Calculated properties

r²SCAN gives titanium aluminide [R-3m, rhombohedral] a density ρ of 3.70 g cm⁻³, a cohesive energy per atom of 4.34 eV per atom and a density of states at the Fermi level of 0.919 per eV per atom. When TiAl (L1_0, P4/mmm) is measured, the cohesive energy is 4.51 eV per atom. When TiAl (P4/mmm) is measured, the density is 3.9 g/cm³.
r2SCAN+rVV10 gives the (0001) surface of In2SeS [P3m1] an E<sub>surf</sub> of 0.1 J m⁻².
r²SCAN predicts that CoRu6In [P4/mmm] has an average volume per atom of 14 Å³ per atom.
r²SCAN predicts that the (111) face of Ru<sub>3</sub>ZrC [Pm-3m, cubic] has a work function Φ of 5.0 eV.